{"compound": "WMoS6", "space_group": "Amm2", "method": "optB86b-vdW", "density of electronic states g(E) within roughly 0.2 eV on either side of the Fermi level [states/eV per atom]": 0.339}
{"compound": "LaYRu4Sb4", "space_group": "C2/m", "method": "RPBE", "density of electronic states g(E) within roughly 0.2 eV on either side of the Fermi level [states/eV per atom]": 0.470}
{"compound": "WTiSi4", "space_group": "Amm2, No. 38", "method": "DFT (r2SCAN)", "density of electronic states g(E) within roughly 0.2 eV on either side of the Fermi level [states/eV per atom]": 0.531}
{"compound": "kotulskite (PdTe)", "space_group": "P63/mmc", "method": "DFT-LDA", "density of electronic states g(E) within roughly 0.2 eV on either side of the Fermi level [states/eV per atom]": 0.490, "average v_F [10⁵ m/s]": 5.995}
{"compound": "Mo2TiHfC4", "space_group": "C2/m, No. 12", "system": "under uniaxial strain of -2% in the [010] direction", "method": "r²SCAN+SOC", "density of electronic states g(E) within roughly 0.2 eV on either side of the Fermi level [states/eV per atom]": 0.275}
{"compound": "Heusler FeCo2In", "space_group": "Fm-3m", "system": "+1.5% biaxial strain in the (001) plane", "method": "DFT (PBE)", "remark": "doubtful", "density of electronic states g(E) within roughly 0.2 eV on either side of the Fermi level [states/eV per atom]": 0.419, "near-E_F spin polarization [%]": 0.65}
{"compound": "epsilon-W2C", "system": "ε_biax = +1.5% in the (0001) plane", "method": "DFT (PBE)", "density of electronic states g(E) within roughly 0.2 eV on either side of the Fermi level [states/eV per atom]": 0.600, "ΔE vs. the undeformed cell [meV atom⁻¹]": 8.374, "avg. in-plane stress (+ = tension) [GPa]": 6.983}
{"compound": "CuCo2AlO4", "space_group": "C2/m", "method": "DFT (PBEsol)", "density of electronic states g(E) within roughly 0.2 eV on either side of the Fermi level [states/eV per atom]": 0.365}
{"compound": "ZrWS3Se", "space_group": "P3m1, No. 156", "system": "P = 6 GPa", "method": "GFN1-xTB (tight binding)", "density of electronic states g(E) within roughly 0.2 eV on either side of the Fermi level [states/eV per atom]": 0.456}
{"compound": "NiPd3GeSi3", "space_group": "Pm, No. 6", "method": "DFT (PBEsol)", "density of electronic states g(E) within roughly 0.2 eV on either side of the Fermi level [states/eV per atom]": 0.276}
{"compound": "PbAlAsSe", "space_group": "P4/mmm", "method": "DFT (PBEsol)", "density of electronic states g(E) within roughly 0.2 eV on either side of the Fermi level [states/eV per atom]": 0.228, "average v_F [10⁵ m/s]": 10.07}
{"compound": "PtPd3Ge2Si2", "space_group": "Pm, No. 6", "system": "keeping the Pd3NiGe2Si2 lattice", "method": "AM05", "density of electronic states g(E) within roughly 0.2 eV on either side of the Fermi level [states/eV per atom]": 0.281}
{"compound": "GaHgTe2", "space_group": "P-6m2, No. 187", "method": "vdW-DF", "density of electronic states g(E) within roughly 0.2 eV on either side of the Fermi level [states/eV per atom]": 0.120}
{"compound": "Sn6PrLu", "space_group": "P4/mmm, No. 123", "system": "ε_biax = -0.8% in the (001) plane", "method": "DFT (PBE)", "density of electronic states g(E) within roughly 0.2 eV on either side of the Fermi level [states/eV per atom]": 0.936, "near-E_F spin polarization [%]": 43.68, "largest local spin magnetic moment μ_spin [Bohr magnetons]": 2.090, "ΔE vs. the undeformed cell [meV atom⁻¹]": 0.546, "avg. in-plane stress (+ = tension) [GPa]": -0.403}
{"compound": "rock-salt ScP", "method": "DFT (PBE)", "density of electronic states g(E) within roughly 0.2 eV on either side of the Fermi level [states/eV per atom]": 0.127, "G_H [GPa]": 63.52, "VRH Young's modulus [GPa]": 156.6, "C11 [GPa]": 219.3, "C12 [GPa]": 37.01, "C44 [GPa]": 49.71}
{"compound": "CoRuSi4", "space_group": "R-3m, No. 166", "system": "P = 4 GPa", "method": "DFT (PBEsol)", "density of electronic states g(E) within roughly 0.2 eV on either side of the Fermi level [states/eV per atom]": 0.351}